When TaWS<sub>3</sub>Se in P3m1 is calculated with r2SCAN+D3(BJ), the density of states N(E) averaged over approximately E<sub>F</sub> ± 0.2 eV is 0.409 states/eV per atom.